First-principles data

Crystal & Space group & Case & Functional & Volume [Å³/atom] \\
\hline
trigonal MgCu2SiO4 & P-3m1 & - & DFT-PBE & 11.1 \\
cubic TaFeLaNaO6 & F-43m & at 6 GPa & PET-OMat-S (machine-learned potential) & 11.5 \\
monoclinic PtNi3Si4 & Pm & +2.4% uniaxial strain along [001] & DFT-PBEsol & 12.7 \\
K2Zn3P2Br2 & Ima2 & - & DFT-PBE & 28.7 \\
monoclinic AlGa2ScN4 & Pm & - & DFT-PBE & 12.2 \\
trigonal SnSi5C6 & P3m1 & -2.4% biaxial strain in the (0001) plane & GFN1-xTB (tight binding) & 11.2 \\
trigonal Al2Nb8C3N3 & P-3m1 & - & DFT-PBE & 12.8 \\
trigonal AlGaInSb3 & P3m1 & - & PET-OMat-S (machine-learned potential) & 32.3 \\
rhombohedral Ni6CoPt & R-3m & - & EAM (force field) & 11.2 \\
rhombohedral Al2Nb5C3 & R-3m & +2.25% biaxial strain in the (0001) plane & PET-OMAD-S (machine-learned potential) & 14.1 \\
trigonal GaIn5Te2Se4 & P3m1 & +2.4% biaxial strain in the (0001) plane & PBE+D3(BJ) & 31.1 \\
orthorhombic Pt2Fe3Re3 & Amm2 & - & MACE-MPA-0 (machine-learned potential) & 13.8 \\
orthorhombic PbSnSi2Ge4 & Fmm2 & -4.5% biaxial strain in the (001) plane & GFN1-xTB (tight binding) & 25.5 \\
CuAu-ordered AlGaN2 & P-4m2 & -1% biaxial strain in the (001) plane & PET-MAD-S 1.6+D3(BJ) (machine-learned potential) & 10.7 \\
tetragonal AlCoRuTa & P4mm & at 6 GPa & DFT-r2SCAN & 13.4 \\
Ge3Si5 & Pm & - & DFT-PBE & 21.7 \\